DFT results

Within r2SCAN meta-GGA, Mg2Zn3Se5 (space group I-4m2) is found to have a directionally averaged hole effective mass (harmonic mean) of 0.398 mₑ.

tetragonal TlK4CuO2S (space group #123) was studied in r2SCAN meta-GGA, where its lowest optical phonon frequency at Γ (imaginary shown as negative) equals -43.61 cm^-1.

Within PET-OMat-S (machine-learned potential), orthorhombic Cd2Zn3S4Se (space group #44) is found to have a mean atomic volume of 23 Å3/atom.

rhombohedral ScInS3 (space group #161) was studied in HSE06 hybrid DFT, where its calculated E_g (direct) equals 2.706 eV.

Within mBEEF, tetragonal VMn2Zn (space group #123) (remark: doubtful) is found to have a density of states within about 0.4 eV of the Fermi energy of 0.464 states/eV per atom, a DOS spin polarization near E_F of -7.19 % and a largest atomic spin magnetic moment of 3.536 μ_B.

Within DFT-LDA, orthorhombic LaZr2Ga2 (space group #69) is found to have a density of states within about 0.4 eV of the Fermi energy of 1.133 states/eV per atom.

Within rVV10, rhombohedral rubidium hexachlorozirconate (space group #148) (biaxially strained by +3.6% in the (11-20) plane) (remark: doubtful: the cell's symmetry or starting geometry may have kept it from a lower structure; without LO-TO splitting) is found to have a highest-frequency Γ mode without LO–TO splitting of 315 cm^-1.

orthorhombic CdHgZnSe3 (space group #44) was studied in TASK, where its conduction-band effective mass equals 0.11 mₑ.

Within vdW-DF-cx, hexagonal LiLuZn (space group #189) (remark: doubtful: it includes the strain energy of another functional's geometry) is found to have a formation energy from the elements of -0.1 eV/atom.

tetragonal Cu2GaBTe4 (space group #82) (uniaxial [100] strain of +0.5%) was studied in r2SCAN+D4, where its mean atomic volume equals 24 Å3/atom.

Within r2SCAN meta-GGA, tetragonal InGaAlBP4 (space group #82) is found to have a lowest optical phonon frequency at Γ (imaginary shown as negative) of 120.0 cm^-1, a relative permittivity ε_r (electronic contribution, averaged over directions) of 9.495 and a polarization-averaged long-wavelength refractive index of 3.081.

rhombohedral IGZO (space group #160) (under uniaxial strain of +2% in the [0001] direction, other dimensions fixed) was studied in v2-sregTM, where its calculated E_g (direct) equals 1.231 eV. In experiments on unstrained InGaZnO4 (R-3m), the band gap is 3.5 eV (single crystal).

Within MS2, tetragonal NaLiCuPS4 (space group #82) (remark: doubtful: it includes the strain energy of another functional's geometry) is found to have a Na2CuPS4–Li2CuPS4 mixing energy (I-4 endmembers as reference) of -15.89 meV atom⁻¹.

Within GAM, CaTlO6Cl (space group P312) is found to have a calculated bandgap energy of 0.8 eV.

tetragonal MgZnGaAl2 (space group #107) was studied in HSE06 hybrid DFT, where its density of states within about 0.2 eV of the Fermi energy equals 0.201 states/eV per atom.

Within DFT (PBEsol), cubic Ru4Zr3Ge (space group #229) is found to have a bulk modulus B_0 of 209 GPa.

Within PBEsol+SOC, Ti2ZrVGe2 (space group P-4m2) (-0.5% biaxial strain in the (001) plane) is found to have a calculated bandgap energy of 0.0 eV.

Within HSE06 hybrid DFT, Cu2ZnGeS3Te (space group Cm) (+4.5% shear strain between [001] and [010]) (remark: without LO-TO splitting) is found to have a highest-frequency Γ mode without LO–TO splitting of 370 cm^-1.

ilmenite-type ZnGeO3 (space group R-3) (-1.2% biaxial strain in the (0001) plane) was studied in HSE06 hybrid DFT, where its calculated bandgap energy equals 4.6 eV.

GaScInN3 (space group P2/m) was studied in MACE-MPA-0 (machine-learned potential), where its mean atomic volume equals 12 Å3/atom.

Within r2SCAN meta-GGA, hexagonal LiBa2AgAs2 (space group #187) (remark: doubtful: two programs disagree under PBEsol) is found to have an isotropic average of the lattice thermal conductivity tensor at room temperature of 2.224 W/(m K), an in-plane (⊥ c) lattice thermal conductivity at room temperature of 2.524 W/(m K), a c-axis lattice thermal conductivity at room temperature of 1.623 W/(m K) and an orientation-averaged phonon thermal conductivity at room temperature for isotopically pure material of 2.247 W/(m K).

Within r2SCAN meta-GGA, rhombohedral LuC3O6H3 (space group #160) is found to have a ρ of 4.345 g/cm³, an average distance from each atom to its closest neighbor of 1.264 Å, an a-axis length of 10.24 Å, a c of 3.912 Å and an average nearest-neighbor distance at the 9-coordinate Lu site of 2.408 Å.

Within PET-OMat-S (machine-learned potential), BaAu2BAs (space group I4mm) is found to have a bulk modulus B_0 of 54 GPa.

Within PBEsol+D3(BJ), RbKS (space group Pnma) (remark: doubtful: it includes the strain energy of another functional's geometry) is found to have a formation energy from the elements of -1.2 eV/atom.